{"formula": "oxidation of the Si-H bond of SiF₃-H by H₂O₂ in aqueous NH₃", "case": "3 more explicit waters, c(etchant) = 1 mol/L, etchant preassembled, oxidation in multiple steps", "xc": "ωB97M-V/C-PCM//B3LYP-D4", "remark": "this method missed its lab check; probably too high, as this functional overestimates saddles with a long O-O bond", "activation free energy at 25 °C (largest rise from the reactants or any earlier minimum, on or off the pathway) [kJ/mol]": 85.6, "common logarithm of the transition-state theory (TST) rate per bond per second with 1 molar pre-associated etchant at 25 °C": -2.2}
{"formula": "HF-induced splitting of InCl₂(H₂O)-PH₂ (InP model cluster) at its In–P bond under aqueous conditions", "case": "extra explicit waters: 3, etchant: 1 M, path: new group binds to the metal first", "xc": "ωB97M-V/C-PCM//B3LYP-D4", "remark": "this method missed its lab check; the metal has fewer neighbors than in many solids, so may react far more easily than its film; the metal may hold too few waters; ωB97M-V's barriers on metals are below measured ones", "Gibbs free energy barrier at 25 °C (largest rise from the reactants or any preceding minimum) [kJ/mol]": 53.0, "base-10 logarithm of the per-bond Eyring rate in s⁻¹ at 25 °C and an etchant concentration of 1 mol L⁻¹": 3.5}
{"formula": "aqueous oxidation of the Si-Si bond of SiH(OH)-SiH2 in the ring SiH(OH)(SiH2)3 (a cluster model of amorphous silicon) by H2O2", "case": "reactants plus 3 explicit H2O, etchant conc. 1 M, multistep oxidative route", "xc": "PBE0-D3(BJ)/SMD//B3LYP-D4", "remark": "this method missed its lab check", "Gibbs free energy barrier at 25 °C (largest rise from the reactants or any preceding minimum) [kJ/mol]": 65.7, "base-10 logarithm of the per-bond Eyring rate in s⁻¹ at 25 °C and an etchant concentration of 1 mol L⁻¹": 1.3}
{"formula": "OH⁻-mediated Ge–Si bond scission in the SiGe model cluster Ge(SiH₃)(OH)₂-SiH₃ in water", "case": "4 additional explicit H₂O, etchant at 1 mol L⁻¹, associative reaction path", "xc": "PBE0-D3(BJ)/SMD//B3LYP-D4", "remark": "this method missed its lab check; ωB97M-V's barriers for Ge and SiGe are far above those from measured etch rates", "Gibbs free energy barrier at 25 °C (largest rise from the reactants or any preceding minimum) [kJ/mol]": 76.4, "base-10 logarithm of the per-bond Eyring rate in s⁻¹ at 25 °C and an etchant concentration of 1 mol L⁻¹": -0.6}